First-principles data

Within HSE06, a complex of a substitutional Be impurity at the Ga site and a vacant Ga site in gallium mononitride (charge -2, spin 1, about C1 symmetry, nucleus: Ga with 4 N at 1.92 to 1.96 Å, 5.23 Å from the atom with the most spin) is found to have an e²qQ/h for ⁶⁹Ga of 12.7 MHz, an electric field gradient asymmetry parameter of 0.22, a spin-up minus spin-down electron count in the atom's Voronoi cell of -0.005 electrons, a Ns↑ − Ns↓ in the atom's PAW sphere of -0.006 electrons, a PAW-sphere p spin population of the atom of -0.011 electrons and an atomic d spin population ρd (PAW sphere) of 0.009 electrons.